{"formula": "dissociation of adsorbed CH2C(O)O into adsorbed CHC(O)O and H on Ru(10-11)", "xc": "harmonic transition-state theory on r2SCAN+rVV10//rev-vdW-DF2", "remark": "the same calculation in rev-vdW-DF2 missed its lab check on barriers", "log10 of the forward rate constant in s⁻¹ at 200 °C": 6.1, "log10 of the forward rate constant in s⁻¹ at 300 °C": 7.5, "log10 of the forward rate constant in s⁻¹ at 400 °C": 8.4, "log₁₀(k_−1/s⁻¹), reverse step, per site with θ = 1 for each reacting adsorbate, T = 300 °C": 7.1}
{"formula": "α-quartz silicon dioxide", "case": "N–Ge complex (N(O)–Ge(Si)), charge -1, atom: O with 1 Si at 1.60 Å and 1 Ge at 1.79 Å, 1.8 Å from the defect", "xc": "DFT (r2SCAN)", "O Bader charge q (ground state) [e]": -1.49, "defect-induced change in the Bader charge on oxygen [e]": 0.14}
{"formula": "neutral La atom interacting with a neutral Ta atom in vacuum", "case": "lowest potential curve found, separated-atom asymptote set to zero", "xc": "scalar-relativistic Hartree-Fock", "remark": "not checked against measurements", "interaction energy at a separation of 0.4 Å [eV]": 8667.6, "interaction energy at a separation of 0.45 Å [eV]": 5984.1, "interaction energy at a separation of 0.5 Å [eV]": 4279.9, "interaction energy at a separation of 0.6 Å [eV]": 2348.1, "interaction energy at a separation of 0.7 Å [eV]": 1346.3, "interaction energy at a separation of 0.8 Å [eV]": 803.6}
{"formula": "the gas-phase reaction AsI2 → AsI + I", "xc": "a collision-limit estimate on ωB97M(2)//PBE0-D3(BJ)", "remark": "not checked against measurements", "log10 of the upper-bound first-order rate constant (s⁻¹) in the high-pressure limit at 200 °C": -5.6, "log10 of the upper-bound first-order rate constant (s⁻¹) in the high-pressure limit at 300 °C": -2.0, "log10 of the upper-bound first-order rate constant (s⁻¹) in the high-pressure limit at 400 °C": 0.6}
{"formula": "single Ni adatom on H-terminated Si(111) (one H per surface Si atom)", "case": "including reactive configurations with the surface", "xc": "rev-vdW-DF2", "remark": "the same calculation in r2SCAN+rVV10 missed its lab check; an atom lies within the surface; it reacts with the surface, and a lower structure may well be missing; the program warned about an electronic state", "binding energy relative to the free atom (positive = bound) [eV]": 4.00}
{"formula": "CH3N(ads) → CH3(ads) + N(ads) on C54-TiSi2(131) (Si/Ti termination, a < b < c)", "xc": "rev-vdW-DF2", "remark": "not checked against measurements", "reaction energy with each species adsorbed separately [eV]": -0.24}
{"formula": "amorphous In-Ga-Zn oxide (In:Ga:Zn = 2:1:1)", "case": "O atom (neighbours Ga at 1.92 Å (which has 4 O), In at 2.11 Å (5 O), In at 2.25 Å (6 O), In at 2.45 Å (5 O)), defect-free, quenched sample 3, 1 eV broadening, energy scale calibrated to ZnO's measured peak", "xc": "r2SCAN with half a core hole", "remark": "such values missed their lab check; a learned potential made the glass", "oxygen K-edge XAS onset (0.25 Mb cross-section threshold) [eV]": 531.95, "normalized first moment of the O K-edge XAS spectrum over 528–548 eV [eV]": 538.46, "X-ray absorption peak energy Ep (O K edge, 1st of 4 peaks) [eV]": 534.6, "hν at the 2nd of 4 O K-edge absorption maxima [eV]": 537.1, "photon energy at the 3rd of 4 O K-edge absorption maxima [eV]": 539.3, "O K-edge XAS peak position (4th of 4 peaks) [eV]": 541.3}
{"formula": "F_O defect in melt-quenched amorphous InGaZnO4 (quench rate: 3 K/ps)", "case": "O site, d(Ga–O) = 1.89, 1.89, 1.92 Å in the defect-free cell, EF = E_CBM, chemical potentials from ½F2 and ½O2", "xc": "HSE06 (relaxed in HSE06)", "remark": "a learned potential made the glass; not checked against measurements; one site in one model; includes a lasting rearrangement of the glass", "formation energy at charge +1 [eV]": -1.00, "formation energy at charge -1 [eV]": 0.24}